Simulation summary

Ti$_{2}$Cl$_{5}$ (Cm); r2SCAN+U+rVV10; E$_{form}$: -1.9 eV atom⁻¹
Zn$_{3}$Li$_{2}$NaP$_{3}$ (R3m); HSE06 hybrid DFT; calculated band-gap energy: 1.9 eV
CrBeF$_{5}$ (C2); r2SCAN+U; calculated band-gap energy: 4.0 eV
Na$_{2}$S$_{2}$O$_{7}$ (P1); HSE06 hybrid DFT; E$_{form}$: -1.7 eV atom⁻¹; vs experimental value: Na2S2O7 (P-1): formation enthalpy -1925.1 kJ/mol (298 K)
Be$_{4}$CuLi (F-43m); r2SCAN meta-GGA; shear modulus G: 121.3 GPa; E-modulus: 262 GPa
Tl$_{2}$NaKTe$_{4}$ (I422); HSE06 hybrid DFT; calculated band-gap energy: 0.5 eV
NaLiMg2F6 (Immm); r2SCAN meta-GGA; V/N: 11 Å3/atom
BaZnC$_{2}$O$_{6}$ (R-3c); r2SCANh; magnetic moment per atom: 0.0 μB/atom